DFT results

Compound, Functional, Remark, Result
WSe2/GeI2 bilayer, r2SCAN+rVV10, -, interfacial binding energy (Eb) 13.1 meV/Å²; van der Waals gap 3.65 angstrom; potential step due to the interface dipole 0.0418 eV
InOCl on In2Se3-tet, r2SCAN+rVV10, -, interfacial binding energy (Eb) 9.28 meV/Å²; van der Waals gap 3.41 angstrom; potential step due to the interface dipole -0.0178 eV
MoxW1−xTe2 (x = 0.25)/SnS2 bilayer, r2SCAN+rVV10, "unreliable, as it has next to no gap", interfacial binding energy (Eb) 14.8 meV/Å²; van der Waals gap 3.66 angstrom; potential step due to the interface dipole -0.122 eV
MoxW1−xSe2 (x = 0.5)/SnS bilayer, r2SCAN+rVV10, -, interfacial binding energy (Eb) 19.2 meV/Å²; van der Waals gap 3.40 angstrom; potential step due to the interface dipole 0.0129 eV
MgCl2 on HfS3, r2SCAN+rVV10, -, interfacial binding energy (Eb) 11.5 meV/Å²; van der Waals gap 3.55 angstrom; potential step due to the interface dipole -0.0296 eV
AlOCl on MoO3, r2SCAN+rVV10, -, interfacial binding energy (Eb) 7.80 meV/Å²; van der Waals gap 3.00 angstrom; potential step due to the interface dipole -0.00865 eV
PbI2/Sb2Te2Se bilayer, r2SCAN+rVV10, -, interfacial binding energy (Eb) 10.7 meV/Å²; van der Waals gap 3.75 angstrom; potential step due to the interface dipole -0.0392 eV
MgCl2 on Bi2Te2Se, r2SCAN+rVV10, -, interfacial binding energy (Eb) 9.94 meV/Å²; van der Waals gap 3.58 angstrom; potential step due to the interface dipole -0.108 eV
MoSSe/PtSeS bilayer, r2SCAN+rVV10, -, interfacial binding energy (Eb) 16.3 meV/Å²; van der Waals gap 3.42 angstrom; potential step due to the interface dipole -0.145 eV
Bi2Se3/MoxW1−xSe2 (x = 0.25) bilayer, r2SCAN+rVV10, "unreliable, as it has next to no gap", interfacial binding energy (Eb) 15.3 meV/Å²; van der Waals gap 3.49 angstrom
ZrSSe on WTeS, r2SCAN+rVV10, -, interfacial binding energy (Eb) 15.7 meV/Å²; van der Waals gap 3.36 angstrom; potential step due to the interface dipole 0.0432 eV
CaI2/GaGeTe bilayer, r2SCAN+rVV10, -, interfacial binding energy (Eb) 9.32 meV/Å²; van der Waals gap 3.91 angstrom; potential step due to the interface dipole -0.0478 eV
TeO2/SnSe2 bilayer, r2SCAN+rVV10, -, interfacial binding energy (Eb) 13.6 meV/Å²; van der Waals gap 3.15 angstrom; potential step due to the interface dipole -0.0500 eV
WTe2/PbI2 bilayer, r2SCAN+rVV10, -, interfacial binding energy (Eb) 11.7 meV/Å²; van der Waals gap 3.87 angstrom; potential step due to the interface dipole 0.0174 eV
MoxW1−xS2 (x = 0.75)/HfS2 bilayer, r2SCAN+rVV10, -, interfacial binding energy (Eb) 15.9 meV/Å²; van der Waals gap 3.32 angstrom; potential step due to the interface dipole -0.0271 eV
HfS2 on MoSTe, r2SCAN+rVV10, "unreliable, as it has next to no gap", interfacial binding energy (Eb) 16.4 meV/Å²; van der Waals gap 3.62 angstrom; potential step due to the interface dipole 0.518 eV
Ca(OH)2 on GaSe, r2SCAN+rVV10, -, interfacial binding energy (Eb) 11.4 meV/Å²; van der Waals gap 2.46 angstrom; potential step due to the interface dipole -0.107 eV
WTeSe/PbI2 bilayer, r2SCAN+rVV10, -, interfacial binding energy (Eb) 11.8 meV/Å²; van der Waals gap 3.65 angstrom; potential step due to the interface dipole 0.0543 eV
WSe2/HfNCl bilayer, r2SCAN+rVV10, -, interfacial binding energy (Eb) 14.8 meV/Å²; van der Waals gap 3.52 angstrom; potential step due to the interface dipole 0.0706 eV
CaFI/PtO2 bilayer, r2SCAN+rVV10, -, interfacial binding energy (Eb) 12.9 meV/Å²; van der Waals gap 3.17 angstrom; potential step due to the interface dipole -0.145 eV
GeS on MgPSe3, r2SCAN+rVV10, -, interfacial binding energy (Eb) 14.5 meV/Å²; van der Waals gap 3.48 angstrom; potential step due to the interface dipole 0.0872 eV
ZrNI on SnS, r2SCAN+rVV10, -, interfacial binding energy (Eb) 16.2 meV/Å²; van der Waals gap 3.59 angstrom; potential step due to the interface dipole -0.123 eV
SrFI on MoO3, r2SCAN+rVV10, "unreliable, as it has next to no gap", interfacial binding energy (Eb) 7.01 meV/Å²; van der Waals gap 3.20 angstrom; potential step due to the interface dipole -0.0547 eV
ZrSeS/BiTeI bilayer, r2SCAN+rVV10, -, interfacial binding energy (Eb) 11.6 meV/Å²; van der Waals gap 3.52 angstrom; potential step due to the interface dipole 0.0709 eV
LaOCl/GaTe bilayer, r2SCAN+rVV10, -, interfacial binding energy (Eb) 10.6 meV/Å²; van der Waals gap 3.56 angstrom; potential step due to the interface dipole -0.0591 eV
MgCl2 on GeI2, r2SCAN+rVV10, -, interfacial binding energy (Eb) 8.90 meV/Å²; van der Waals gap 3.52 angstrom; potential step due to the interface dipole -0.0698 eV
CaFI on SnS2, r2SCAN+rVV10, -, interfacial binding energy (Eb) 10.5 meV/Å²; van der Waals gap 3.66 angstrom; potential step due to the interface dipole -0.0454 eV
MoTe2 on In2Se3-oct, r2SCAN+rVV10, "unreliable, as it has next to no gap", interfacial binding energy (Eb) 15.7 meV/Å²; van der Waals gap 3.66 angstrom; potential step due to the interface dipole -0.559 eV
WTeS/MoxW1−xSe2 (x = 0.75) bilayer, r2SCAN+rVV10, -, interfacial binding energy (Eb) 17.5 meV/Å²; van der Waals gap 3.43 angstrom; potential step due to the interface dipole 0.0338 eV
MoxW1−xSe2 (x = 0.25)/MoTe2 bilayer, r2SCAN+rVV10, -, interfacial binding energy (Eb) 17.2 meV/Å²; van der Waals gap 3.73 angstrom; potential step due to the interface dipole 0.0187 eV
MoSe2/phosphorene bilayer, r2SCAN+rVV10, -, interfacial binding energy (Eb) 18.6 meV/Å²; van der Waals gap 3.48 angstrom; potential step due to the interface dipole -0.0362 eV
MgI2/GeI2 bilayer, r2SCAN+rVV10, -, interfacial binding energy (Eb) 9.29 meV/Å²; van der Waals gap 3.85 angstrom; potential step due to the interface dipole -0.0244 eV